DFT results

Calculations on the TaN(10$\bar{1}$0) [P$\bar{6}$2m]/tetragonal BaAu$_{2}$O$_{4}$(110) interface with r2SCAN+rVV10 yield a shortest distance across of 1.81 Å and an interface dipole of -0.72 eV.
Calculations on Im-3m Nb(110) on Pnma InSbS3(001) with r2SCAN+rVV10 (remark: this method failed a lab check: work of separation) yield a work of separation of 2.98 J/m².
With HSE06 + SOC, we obtain for Al0.9375Ga0.0625N/In0.0625Ga0.9375N on GaN(0001) an electron barrier from the first layer into the second of -1.415 eV, a computed first layer's gap of 4.930 eV and a computed second layer's gap of 2.962 eV.
Calculations on GaN(10$\bar{1}$0) contacted by ScIr$_{2}$ with r2SCAN with HSE06 band edges (remark: this method failed its lab check) yield an electron barrier of 1.43 eV and a hole barrier of 1.73 eV.
With HSE, we obtain for cubic ZnSe(110)/tetragonal InGaP$_{2}$(112) [zincblende (110)], fit 2 (remark: not checked against measurements) a valence offset (film less substrate) of -0.58 eV and a conduction offset (film less substrate) of -0.03 eV.
Calculations on R-3c AlF3(10-14) on Ia-3 AgSbF6(110) with r2SCAN+rVV10 with HSE06 band edges yield a valence offset (film less substrate) of -3.65 eV and a conduction offset (film less substrate) of 3.76 eV.
Calculations on Fd-3m LaRu2(100) on P42/n Hf3Ge(100) with r2SCAN+rVV10 yield a work of separation of 4.31 J/m², a shortest distance across of 2.46 Å and a contact potential of 0.05 eV.
Calculations on the orthorhombic Ni$_{2}$Ge(001)/trigonal PtSe$_{2}$(0001) interface with r2SCAN+rVV10 yield a work of separation of 1.59 J/m², a shortest distance across of 2.25 Å and a contact potential of -0.16 eV.